Simulation summary

Formula; Symmetry; System; Method; ε(0/-1) − E_v [eV]
polar orthorhombic hafnium dioxide; #29; La–Zr complex (LaHf–ZrHf); r²SCAN; 0.15